Task: estimate the GGA-PBE result for Pt2GeSi (Pmc21) (+1.12% shear strain between [001] and [100]).
Answer: average DOS within approximately ±0.2 eV of the Fermi level 0.231 states/eV per atom